Crystal  Space group  Method  Shear modulus G [GPa]  Elastic modulus (E) [GPa]
As$_3$Li$_7$Pd$_2$  P3m1, trigonal  r2SCAN  34  87